Computed values

* gaseous TeO2Br, name: bromodioxotellurium: binary-encounter-Bethe (BEB) theory on G0W0 levels//ωB97X-D3(BJ) (remark: not checked against measurements) total electron-impact ionization cross section at 100 eV 11.0 Å², total electron-impact ionization cross section at 200 eV 8.79 Å², total electron-impact ionization cross section at 500 eV 5.19 Å², total electron-impact ionization cross section at 1000 eV 3.15 Å²
* gaseous LaCl3(CO), name: carbonyltrichlorolanthanum: binary-encounter-Bethe (BEB) theory on G0W0 levels//ωB97X-D3(BJ) (remark: not checked against measurements) total electron-impact ionization cross section at 100 eV 17.9 Å², total electron-impact ionization cross section at 200 eV 13.9 Å², total electron-impact ionization cross section at 500 eV 8.02 Å², total electron-impact ionization cross section at 1000 eV 4.83 Å²